First-principles data

compound & space group & method & result \\
\hline
RaCe2Mn2O7 & I4/mmm & r2SCAN+U & PDOS(E$_F$) of radium 6d orbitals per eV per atom of Ra 0.006; PDOS(E$_F$) of cerium 5d orbitals per eV per atom of Ce 0.025; PDOS(E$_F$) of cerium 4f orbitals per eV per atom of Ce 1.02; PDOS(E$_F$) of manganese 3d orbitals per eV per atom of Mn 0.25; PDOS(E$_F$) of oxygen 2p orbitals per eV per atom of O 0.083 \\
Ni21Sn2B6 & Fm-3m & DFT-r2SCAN & PDOS(E$_F$) of nickel 3d orbitals per eV per atom of Ni 0.62; PDOS(E$_F$) of tin 5s orbitals per eV per atom of Sn 0.051; PDOS(E$_F$) of tin 5p orbitals per eV per atom of Sn 0.24; PDOS(E$_F$) of boron 2p orbitals per eV per atom of B 0.19 \\
HfZr3As4 & P3m1 & DFT-r2SCAN & PDOS(E$_F$) of hafnium 5d orbitals per eV per atom of Hf 0.49; PDOS(E$_F$) of zirconium 4d orbitals per eV per atom of Zr 0.60; PDOS(E$_F$) of arsenic 4s orbitals per eV per atom of As 0.003; PDOS(E$_F$) of arsenic 4p orbitals per eV per atom of As 0.047 \\
BiAuAg$_6$ & P4/mmm & DFT-r2SCAN & PDOS(E$_F$) of silver 4d orbitals per eV per atom of Ag 0.042; PDOS(E$_F$) of gold 5d orbitals per eV per atom of Au 0.073; PDOS(E$_F$) of bismuth 6s orbitals per eV per atom of Bi 0.029; PDOS(E$_F$) of bismuth 6p orbitals per eV per atom of Bi 0.59 \\
MnV$_2$P$_3$O$_{12}$ & C2/c & r2SCAN+U & PDOS(E$_F$) of manganese 3d orbitals per eV per atom of Mn 0.007; PDOS(E$_F$) of vanadium 3d orbitals per eV per atom of V 1.04; PDOS(E$_F$) of phosphorus 3p orbitals per eV per atom of P 0.008; PDOS(E$_F$) of oxygen 2p orbitals per eV per atom of O 0.058 \\
Fe$_2$LuO$_4$ & C2/m & r2SCAN+U & PDOS(E$_F$) of lutetium 5d orbitals per eV per atom of Lu 0.002; PDOS(E$_F$) of lutetium 4f orbitals per eV per atom of Lu 0.00; PDOS(E$_F$) of iron 3d orbitals per eV per atom of Fe 0.41; PDOS(E$_F$) of oxygen 2p orbitals per eV per atom of O 0.037 \\
SnAlRh$_4$Mg$_2$ & P4/mmm & DFT-r2SCAN & PDOS(E$_F$) of rhodium 4d orbitals per eV per atom of Rh 0.26; PDOS(E$_F$) of aluminum 3p orbitals per eV per atom of Al 0.12; PDOS(E$_F$) of tin 5s orbitals per eV per atom of Sn 0.025; PDOS(E$_F$) of tin 5p orbitals per eV per atom of Sn 0.14 \\
AlAuPd$_6$ & P4/mmm & DFT-r2SCAN & PDOS(E$_F$) of palladium 4d orbitals per eV per atom of Pd 0.97; PDOS(E$_F$) of gold 5d orbitals per eV per atom of Au 0.20; PDOS(E$_F$) of aluminum 3p orbitals per eV per atom of Al 0.18 \\
La2Rh5Sb2 & P4/mmm & DFT-r2SCAN & PDOS(E$_F$) of lanthanum 5d orbitals per eV per atom of La 0.32; PDOS(E$_F$) of lanthanum 4f orbitals per eV per atom of La 0.047; PDOS(E$_F$) of rhodium 4d orbitals per eV per atom of Rh 0.37; PDOS(E$_F$) of antimony 5s orbitals per eV per atom of Sb 0.032; PDOS(E$_F$) of antimony 5p orbitals per eV per atom of Sb 0.23 \\
Ga$_2$PtZr$_5$ & I4/mcm & DFT-r2SCAN & PDOS(E$_F$) of zirconium 4d orbitals per eV per atom of Zr 1.15; PDOS(E$_F$) of platinum 5d orbitals per eV per atom of Pt 0.20; PDOS(E$_F$) of gallium 4s orbitals per eV per atom of Ga 0.027; PDOS(E$_F$) of gallium 4p orbitals per eV per atom of Ga 0.32 \\
GaNbZr$_2$ & P4/mmm & DFT-r2SCAN & PDOS(E$_F$) of zirconium 4d orbitals per eV per atom of Zr 0.98; PDOS(E$_F$) of niobium 4d orbitals per eV per atom of Nb 1.48; PDOS(E$_F$) of gallium 4s orbitals per eV per atom of Ga 0.022; PDOS(E$_F$) of gallium 4p orbitals per eV per atom of Ga 0.61 \\
Co$_2$NbB$_2$ & I4/mmm & DFT-r2SCAN & PDOS(E$_F$) of niobium 4d orbitals per eV per atom of Nb 0.74; PDOS(E$_F$) of cobalt 3d orbitals per eV per atom of Co 0.79; PDOS(E$_F$) of boron 2p orbitals per eV per atom of B 0.13 \\
BiAu$_4$Y & F$\bar{4}$3m & DFT-r2SCAN & PDOS(E$_F$) of yttrium 4d orbitals per eV per atom of Y 0.24; PDOS(E$_F$) of gold 5d orbitals per eV per atom of Au 0.019; PDOS(E$_F$) of bismuth 6s orbitals per eV per atom of Bi 0.010; PDOS(E$_F$) of bismuth 6p orbitals per eV per atom of Bi 0.20 \\
UCo4B & P6/mmm & DFT-r2SCAN & PDOS(E$_F$) of uranium 6d orbitals per eV per atom of U 0.47; PDOS(E$_F$) of uranium 5f orbitals per eV per atom of U 1.12; PDOS(E$_F$) of cobalt 3d orbitals per eV per atom of Co 0.98; PDOS(E$_F$) of boron 2p orbitals per eV per atom of B 0.18 \\
Ta4In & C2/m & DFT-r2SCAN & PDOS(E$_F$) of tantalum 5d orbitals per eV per atom of Ta 0.94; PDOS(E$_F$) of indium 5s orbitals per eV per atom of In 0.030; PDOS(E$_F$) of indium 5p orbitals per eV per atom of In 0.21 \\
SbAs & R3m & r2SCAN+rVV10 & PDOS(E$_F$) of antimony 5s orbitals per eV per atom of Sb 0.017; PDOS(E$_F$) of antimony 5p orbitals per eV per atom of Sb 0.071; PDOS(E$_F$) of arsenic 4s orbitals per eV per atom of As 0.018; PDOS(E$_F$) of arsenic 4p orbitals per eV per atom of As 0.067 \\
Sn$_2$KI$_6$ & C2/m & r2SCAN+rVV10 & PDOS(E$_F$) of tin 5s orbitals per eV per atom of Sn 0.16; PDOS(E$_F$) of tin 5p orbitals per eV per atom of Sn 0.078; PDOS(E$_F$) of iodine 5p orbitals per eV per atom of I 0.11 \\
Y5Ru4Pt & P4/mmm & DFT-r2SCAN & PDOS(E$_F$) of yttrium 4d orbitals per eV per atom of Y 0.36; PDOS(E$_F$) of ruthenium 4d orbitals per eV per atom of Ru 0.46; PDOS(E$_F$) of platinum 5d orbitals per eV per atom of Pt 0.11 \\
SrLaRh & P3m1 & r2SCAN+rVV10 & PDOS(E$_F$) of strontium 4d orbitals per eV per atom of Sr 0.32; PDOS(E$_F$) of lanthanum 5d orbitals per eV per atom of La 0.39; PDOS(E$_F$) of lanthanum 4f orbitals per eV per atom of La 0.026; PDOS(E$_F$) of rhodium 4d orbitals per eV per atom of Rh 0.073 \\
OsAcNa$_2$O$_6$ & P2$_1$/c & DFT-r2SCAN & PDOS(E$_F$) of actinium 6d orbitals per eV per atom of Ac 0.13; PDOS(E$_F$) of actinium 5f orbitals per eV per atom of Ac 0.061; PDOS(E$_F$) of osmium 5d orbitals per eV per atom of Os 1.43; PDOS(E$_F$) of oxygen 2p orbitals per eV per atom of O 0.25 \\
Ag$_3$Sr$_2$Ba$_3$ & Cmcm & DFT-r2SCAN & PDOS(E$_F$) of barium 5d orbitals per eV per atom of Ba 0.95; PDOS(E$_F$) of strontium 4d orbitals per eV per atom of Sr 0.71; PDOS(E$_F$) of silver 4d orbitals per eV per atom of Ag 0.027 \\
Al$_2$Zn$_4$Ca$_3$ & C2/m & DFT-r2SCAN & PDOS(E$_F$) of calcium 3d orbitals per eV per atom of Ca 0.47; PDOS(E$_F$) of zinc 3d orbitals per eV per atom of Zn 0.008; PDOS(E$_F$) of aluminum 3p orbitals per eV per atom of Al 0.58 \\
Ag3SnTe4 & Pmn21 & r2SCAN+rVV10 & PDOS(E$_F$) of silver 4d orbitals per eV per atom of Ag 0.21; PDOS(E$_F$) of tin 5s orbitals per eV per atom of Sn 0.006; PDOS(E$_F$) of tin 5p orbitals per eV per atom of Sn 0.058; PDOS(E$_F$) of tellurium 5s orbitals per eV per atom of Te 0.005; PDOS(E$_F$) of tellurium 5p orbitals per eV per atom of Te 0.72 \\
AlSc$_3$Si$_2$ & Immm & DFT-r2SCAN & PDOS(E$_F$) of scandium 3d orbitals per eV per atom of Sc 0.87; PDOS(E$_F$) of aluminum 3p orbitals per eV per atom of Al 0.15; PDOS(E$_F$) of silicon 3p orbitals per eV per atom of Si 0.12 \\